DFT results

With PET-OMat-S (machine-learned potential), we obtain for PbSnSSe in R3m a lowest optical-branch frequency at the BZ center (negative for an imaginary mode) of 20.67 cm⁻¹.
With PET-MAD-S 1.6 (machine-learned potential), we obtain for HfSc₃N₄ in Pm-3m a bulk modulus K of 223 GPa.
With DFT-PBE, we obtain for ordered NiGe₀.₅Si₀.₅(001) in P2₁/m (d_slab = 17.3 Å) a mean NN distance of 2.313 Å, a z_max − z_min of the slab's atomic positions of 16.21 Å and a minimum distance between any two atoms of 2.269 Å.
With SevenNet-0 (machine-learned potential), we obtain for FeCoNi in I4mm (remark: doubtful: it relaxed to a cell whose proportions differ from the given one's by over 8%) a Hill-averaged shear modulus G_H of 43.00 GPa, an E_Hill of 103.2 GPa, a c11 of 117.0 GPa, a c12 of -4.01 GPa, a c13 of 51.65 GPa and a c33 of 97.83 GPa. Measurements on FeCoNi (Fm-3m) find a Young's modulus of 162 GPa (polycrystal). Measurements on FeCoNi (fcc, Fm-3m) find a shear modulus of 62.1 GPa.
With DFT-PBEsol, we obtain for Ga₂TeSSe in Cc an enthalpy of formation of -0.48 eV/atom.
With DFT-r2SCAN, we obtain for Mg3Zn2CdTe6 in P31m a volume of 32.2 Å3/atom.
Calculations on HgP₄(010) in P2₁/c (d_slab = 10.4 Å) with HSE06@PBE yield a calculated minimum vertical band gap of 1.061 eV.
With PET-OMAD-S (machine-learned potential), we obtain for B2 RhAl(110) (d_slab = 12.7 Å) a surface energy σ of 1.90 J/m².
With DFT-PBEsol, we obtain for a substitutional Ge impurity at the C site (Ge(C)) (next to 4 Ta and 2 Zr) in ZrTa₄C₅ in I4/m (sublattice concentration 1/15) a substitutional energy of 3.97 eV.
With vdW-DF-C09, we obtain for neutral Ge on the Ni site (Ge(Ni)) in RuNiGe₄ in R-3m (24-atom supercell, elemental reference states) (remark: doubtful: it includes the strain energy of another functional's geometry) a formation enthalpy of 1.58 eV.
Calculations on ordered Ta₀.₅Nb₀.₅N(100) in Imm2 (d_slab = 4.4 Å) with DFT (LDA) yield a work function φ of 4.23 eV.
With PET-OMat-S (machine-learned potential), we obtain for TiWAgCu₂(110) in I4mm (d_slab = 3.8 Å) a surface energy σ of 1.59 J/m².